Calculated properties

When vacancy-mediated Pt diffusion in IrO$_2$ (No. 136) (substituting for Ir, as a complex with a vacant Ir site) is calculated with RPBE on r2SCAN geometries (remark: the same calculation in r2SCAN missed its lab check; a structure wasn't relaxed in its final electronic state), the Q at fixed vacancy concentration is 4.00 eV. We ran r²SCAN on vacancy-mediated Re diffusion in Al$_2$Cu (No. 140) (substituting for Al, as a complex with a vacant Al site) (remark: this method missed its lab check) and found that its Q at fixed vacancy concentration is 1.19 eV. We ran r²SCAN on vacancy-mediated La diffusion in TaSi$_2$ (No. 180) (substituting for Si, as a complex with a vacant Si site) (remark: this method missed its lab check) and found that its Q at fixed vacancy concentration is -0.09 eV. When Mn migration by the vacancy mechanism in Ru2Al3 (I4/mmm) (on Al's site, paired with a vacancy of Al) is calculated with r²SCAN (remark: this method missed its lab check; an upper bound), the Q at fixed vacancy concentration is 0.91 eV. We ran optB86b-vdW on r2SCAN geometries on In migration by the vacancy mechanism in ZrN (Fm-3m) (on N's site, paired with a vacancy of N) (remark: the same calculation in r2SCAN missed its lab check) and found that its Q at fixed vacancy concentration is 3.00 eV. When vacancy-mediated Y diffusion in AlMo$_3$ (No. 223) (substituting for Mo, as a complex with a vacant Mo site) is calculated with PBEsol on r2SCAN geometries (remark: the same calculation in r2SCAN missed its lab check), the Q at fixed vacancy concentration is 2.95 eV. We ran PBEsol on r2SCAN geometries on Ga migration by the vacancy mechanism in TaC (Fm-3m) (on C's site, paired with a vacancy of C) (remark: the same calculation in r2SCAN missed its lab check) and found that its Q at fixed vacancy concentration is 3.35 eV. When vacancy-mediated Ta diffusion in RuSi (No. 221) (substituting for Ru, as a complex with a vacant Ru site) is calculated with PBEsol on r2SCAN geometries (remark: the same calculation in r2SCAN missed its lab check; an upper bound), the Q at fixed vacancy concentration is 3.40 eV. When vacancy-mediated Ru diffusion in ZrSi$_2$ (No. 63) (on Zr's site, paired with a Zr vacancy, axes c < a < b) is calculated with optB86b-vdW on r2SCAN geometries (remark: the same calculation in r2SCAN missed its lab check), the Q at fixed vacancy concentration is 3.45 eV. When vacancy-mediated Cu diffusion in Pd$_2$Si (No. 189) (substituting for Pd, as a complex with a vacant Pd site) is calculated with PBEsol on r2SCAN geometries (remark: the same calculation in r2SCAN missed its lab check), the Q at fixed vacancy concentration is 0.95 eV. When Ir migration by the vacancy mechanism in TiAl3 (I4/mmm) (starting from Ir on Al's site and a vacancy of Al, whose lowest pair has Ir moved to Ti's site) is calculated with r²SCAN (remark: this method missed its lab check), the Q at fixed vacancy concentration is 1.13 eV. We ran optB86b-vdW on r2SCAN geometries on La migration by the vacancy mechanism in OsAl (Pm-3m) (starting from La on Os's site and a vacancy of Os, whose lowest pair has La moved to Al's site) (remark: the same calculation in r2SCAN missed its lab check; an upper bound) and found that its Q at fixed vacancy concentration is 2.45 eV. When Sc migration by the vacancy mechanism in NbSi2 (P6222) (on Nb's site, paired with a vacancy of Nb) is calculated with RPBE on r2SCAN geometries (remark: the same calculation in r2SCAN missed its lab check; an upper bound), the Q at fixed vacancy concentration is 4.53 eV. When vacancy-mediated Nb diffusion in AlRu (No. 221) (substituting for Al, as a complex with a vacant Al site) is calculated with PBEsol on r2SCAN geometries (remark: the same calculation in r2SCAN missed its lab check; the vacancy wasn't relaxed in its final electronic state), the Q at fixed vacancy concentration is 3.74 eV. We ran PBEsol on r2SCAN geometries on vacancy-mediated Mn diffusion in AlRh (No. 221) (substituting for Al, as a complex with a vacant Al site) (remark: the same calculation in r2SCAN missed its lab check) and found that its Q at fixed vacancy concentration is 2.77 eV. We ran r²SCAN on vacancy-mediated Ca diffusion in V$_2$N (No. 162) (V-site substitutional–vacancy pair, vacancy also on the V site) (remark: this method missed its lab check) and found that its Q at fixed vacancy concentration is 2.10 eV.